When KFeO2 [P2_12_12_1] (transition: Néel) is calculated with r2SCAN+U fit to orders, Monte Carlo, the Néel temperature by the fit to orders is 809 K. Measurements on KFeO2 (Pbca) find a Néel temperature of 983 K.